DFT results

| formula | space group | method | remark | energy of formation [eV/atom] |
|---|---|---|---|---|
| MgRuIrSn | F-43m | LDA | - | -0.27 |
| Ti5Se4 | I4/m | r²SCAN-L | doubtful: it includes the strain energy of another functional's geometry | -1.09 |
| AuFe$_2$CrN | P4/mmm | LAK | doubtful | -0.07 |
| HfSnPt$_{2}$Se$_{8}$ | #10 | r²SCAN+rVV10 | - | -0.68 |
| Nb5W4Mo | P4/mmm | r²SCAN+rVV10 | - | -0.05 |
| Hg$_{2}$Cd$_{4}$S$_{2}$Te$_{3}$Se | #8 | LDA | doubtful: it includes the strain energy of another functional's geometry | -0.34 |
| La2Ir4Si4ON | P4/mmm | PBEsol | - | -1.32 |
| In3AlSn4 | Cmmm | MS-PBEl | doubtful: it includes the strain energy of another functional's geometry | 0.05 |
| ordered Zr$_{0.5}$Hf$_{0.5}$O$_{2}$ | #166 | LDA | - | -3.91 |
| MgTaOs$_{2}$ | #123 | PBEsol+SOC | - | -0.11 |
| ordered CdS$_{0.75}$Se$_{0.25}$ | #26 | HSE06 | - | -0.75 |
| NiMo$_{5}$Ir$_{2}$ | #115 | r²SCAN | - | -0.06 |
| HfZr2TiS8 | C222 | MS1 | - | -1.45 |
| LuCdSn2 | P4/nmm | HSE06 | doubtful: it includes the strain energy of another functional's geometry | -0.40 |
| Ba8InN4 | R-3m | PET-OMat-S (machine-learned potential) | - | -0.39 |
| ScSi$_{2}$ | #191 | RPA@r²SCAN | - | -0.26 |